{"compound": "BaMn3S4", "space_group": "P2/c", "method": "HSE06", "atomic volume [Å³ per atom]": 26.1}